We ran HSE12 on a (010) slab of orthorhombic ordered Mg0.5Cd0.5S [Pna2_1] (slab thickness = 8.1 Å) and found that its conduction band minimum below the vacuum level is 3.3 eV.
When a (100) slab of orthorhombic SrSnS2 [Pmn2_1] (slab thickness = 10.4 Å) is calculated with PBEsol, the conduction band minimum below the vacuum level is 3.3 eV.